First-principles data

Task: estimate the PET-OMat-S (machine-learned potential) result for Pb<sub>6</sub>Zn<sub>4</sub>Se<sub>2</sub>TeS<sub>7</sub> (#6).
Answer: Hill-averaged shear modulus G<sub>H</sub> 18.67 GPa, Young's modulus E in the Hill approximation 48.62 GPa, Poisson's ratio (Hill) 0.302, longitudinal wave velocity of the polycrystalline aggregate 3.228 km/s, v<sub>t</sub> (polycrystal) 1.719 km/s and Debye temperature Θ<sub>D</sub> from the average sound velocity 191.9 K